| Crystal | Space group | Theory | Remark | Mixing energy relative to PbTe₂ and GeTe₂ in the I4/mcm structure [meV atom⁻¹] |
|---|---|---|---|---|
| tetragonal Pb₃GeTe₈ | P422, tetragonal | optB86b-vdW | doubtful: it includes the strain energy of another functional's geometry | 6.468 |
| PbGe3Te8 | P422 | r2SCAN meta-GGA | doubtful: the cell and its end members may not have kept one structure | 8.630 |